Simulation summary

Compound & System & Functional & Remark & Reaction energy from the separated reactants to the adsorbed products [eV] \\
\hline
bare Ru(0001) & reaction HfCp(NMe2)3 → C11H22HfN3* + H* (by C-H scission; HfCp(NMe2)3 = (cyclopentadienyl)tris(dimethylamido)hafnium) at a full inhibitor layer of ethanethiol (bound by EtSH → C2H5S* + ½ H2; 6.3 per nm²), less one molecule per cell,, 1.57 nm² cell & r2SCAN+rVV10 & not checked against measurements; other bonds change too; the inhibitors move aside, over an unknown barrier & 0.58 \\